Cu2ZnGeTe3S [Cm, monoclinic], +3.6% [010] uniaxial strain / r²SCAN+rVV10 / volume: 24.8 Å³ per atom
Cs2Cd2SnTe4 [C2/m, monoclinic], -2% [100] uniaxial strain / LDA / volume: 34.2 Å³ per atom
HfAuCu4 [F-43m, cubic] / PET-OMat-S (machine-learned potential) / volume: 13.9 Å³ per atom
ZrFeRhGa [F-43m, cubic] / MACE-MPA-0 (machine-learned potential) / volume: 15.1 Å³ per atom